## oxygen vacancy, low-density amorphous InGaZnO4, 5.24 g/cc, EF at the CBM, referenced to ½O2
HISS results
remark: a learned potential made the glass; not checked against measurements
standard deviation over sites of the formation energy (charge +2): 0.70 eV
standard deviation over sites of the formation energy (charge 0): 0.48 eV